First-principles data

At the RPBE on r2SCAN geometries level, Sb on W's site in amorphous W50Si20N30 (mean over sites) (remark: not checked against measurements; a learned potential made the glass; some hops differ from the host atom's; only 1 site gave a value; sites were chosen for an easy hop of the host's atom) shows a binding energy to a neighbouring W vacancy (positive if they attract) of 0.60 eV and an activation energy of the vacancy hop relative to W's own (barrier difference less binding) of -1.62 eV. According to PBEsol on r2SCAN geometries, W-site In in amorphous Ru46W28N26 (arithmetic mean over sites) (remark: not checked against measurements; a learned potential made the glass; only 1 site gave a value; sites were chosen for an easy hop of the host's atom) has a binding energy to a neighbouring W vacancy (positive if they attract) of -0.65 eV and an activation energy of the vacancy hop relative to W's own (barrier difference less binding) of 0.49 eV. At the PBEsol on r2SCAN geometries level, V on W's site in amorphous W64B20N16 (mean over sites) (remark: not checked against measurements; a learned potential made the glass; sites were chosen for an easy hop of the host's atom) shows a binding energy to a neighbouring W vacancy (positive if they attract) of -0.10 eV, a barrier to hop into a neighbouring W vacancy of 0.69 eV and an activation energy of the vacancy hop relative to W's own (barrier difference less binding) of 0.05 eV. At the RPBE on r2SCAN geometries level, P on W's site in amorphous W36Si14N50 (mean over sites) (remark: not checked against measurements; a learned potential made the glass; some hops don't start from their lowest state; only 2 sites gave a value; sites were chosen for an easy hop of the host's atom) shows a binding energy to a neighbouring W vacancy (positive if they attract) of 0.69 eV and an activation energy of the vacancy hop relative to W's own (barrier difference less binding) of -1.09 eV.